Computed values

r2SCAN with spin–orbit coupling predicts that Cu2O (copper(I) oxide) [P2_1/m, #11] (remark: The undoped crystal's own electrons and holes change the coefficient by 10 μV/K or more up to 10²⁰ per cm³ at 300 K, up to 10²⁰ at 600 K and up to 10²¹ at 900 K, and the second set's often at heavier doping and lower temperature too. Those values, of which some even have their sign reversed, hang on the overlap, and on giving electrons and holes the same relaxation time. r2SCAN can close a real gap. HSE06 gives these bands a gap of 0.35 eV) has a σ/τ in the direction of maximum conductivity at zero doping and T = 300 K of 20 ×10¹⁸ per Ω m s, a σ/τ in the direction of maximum conductivity at zero doping and T = 600 K of 21 ×10¹⁸ per Ω m s, a σ/τ in the direction of maximum conductivity at zero doping and T = 900 K of 24 ×10¹⁸ per Ω m s, an undoped conductivity-to-relaxation-time ratio in the second most conductive principal direction at 300 K of 13 ×10¹⁸ per Ω m s, an undoped conductivity-to-relaxation-time ratio in the second most conductive principal direction at 600 K of 15 ×10¹⁸ per Ω m s and an undoped conductivity-to-relaxation-time ratio in the second most conductive principal direction at 900 K of 18 ×10¹⁸ per Ω m s.